DFT results

With r2SCAN meta-GGA, we obtain for an O vacancy holding one H in amorphous In-Zn oxide (In:Zn = 1:3) (charge -1, with H bonded to In at 1.73 Å, Zn at 1.73 Å, and 2.23 Å from the nearest O) (remark: a learned potential made the glass; this method's wavenumbers just missed their lab check) a highest-frequency H vibrational mode (harmonic) of 1901 cm⁻¹ and a Bader charge of H of -0.39 e.